## Ir(MeCp)(cod) adsorbed on Ir(100), cod: 1,5-cyclooctadiene
rev-vdW-DF2 results
smallest bond length between C of the adsorbate and Ir of the surface: 2.16 Å
longest intra-adsorbate Ir-C bond length: 2.46 Å
maximum C-C bond length within the adsorbate: 1.54 Å